DFT results

At the r2SCAN level, the strontium copper palladium oxide Sr₂CuPdO₅ in Cmc2₁, No. 36 shows a net spin moment of 0.00 μB/atom.
According to r2SCAN, the potassium strontium plutonium oxide KSr₂PuO₆ in P2₁/c, No. 14 has a net spin moment of 0.10 μB/atom.
According to r²SCAN+U, MnB2O4 in P21/c has a net spin moment of 0.00 μB/atom.
According to r2SCAN, Co₄Ni₁₅Zn intermetallic in P4/mmm, No. 123 has a net spin moment of 0.90 μB/atom.
At the r²SCAN+U level, BaMn₂O(PO₄)₂ in C2, No. 5 shows a net spin moment of 0.57 μB/atom.
At the r²SCAN+U level, ZnFeF₅·2H₂O in Imma, No. 74 shows a net spin moment of 0.00 μB/atom.
According to r2SCAN, the potassium sodium aluminum fluoride K₃Na₂AlF₉ in P-3m1, No. 164 has a net spin moment of 0.07 μB/atom.
At the r2SCAN level, CrPt6Cu5 in Immm shows a net spin moment of 0.00 μB/atom.
According to r²SCAN+U, the sodium calcium vanadium fluoride NaCaVF₆ in P4₂nm, No. 102 has a net spin moment of 0.22 μB/atom.
According to r2SCAN, V₁₂PtGa₃ intermetallic in Pmmm, No. 47 has a net spin moment of 0.00 μB/atom.
According to r2SCAN, ZrCoAl in P-62m has a net spin moment of 0.10 μB/atom.
At the r²SCAN+U+rVV10 level, Mn(H₂PO₄)₂·2H₂O in P2₁/c, No. 14 shows a net spin moment of 0.00 μB/atom.
At the r²SCAN+U level, SrMnF6 in R-3 shows a net spin moment of 0.38 μB/atom.
At the r²SCAN+rVV10 level, C₈H₄Cl₁₂CuN₆ in P-1, No. 2 shows a net spin moment of 0.03 μB/atom.
At the r2SCAN level, Sc₅Co₂Al₄ intermetallic in Pbam, No. 55 shows a net spin moment of 0.00 μB/atom.
According to r2SCAN, Eu2Os2Si2B in C2/m has a net spin moment of 0.00 μB/atom.
At the r²SCAN+rVV10 level, Rb2Cr2GeSe6 in C2/m shows a net spin moment of 0.00 μB/atom.
At the r2SCAN level, the gadolinium ruthenium phosphide Gd₅Ru₁₉P₁₂ in P-62m, No. 189 shows a net spin moment of 0.19 μB/atom.
According to r2SCAN, Ta₆NbCo₆ intermetallic in R-3m, No. 166 has a net spin moment of 0.09 μB/atom.
According to r2SCAN, TaFe₃Ni₁₂ intermetallic in P4/mmm, No. 123 has a net spin moment of 0.00 μB/atom.
According to r2SCAN, YHfAg₄ intermetallic in P4/mmm, No. 123 has a net spin moment of 0.00 μB/atom.
At the r2SCAN level, Ag₃Mn(IO₃)₆ in P-1, No. 2 shows a net spin moment of 0.14 μB/atom.
According to r²SCAN+U, the tungsten oxide W₂O₅ in Cmmm, No. 65 has a net spin moment of 0.29 μB/atom.
According to r2SCAN, CeSc3S6 in P21/m has a net spin moment of 0.10 μB/atom.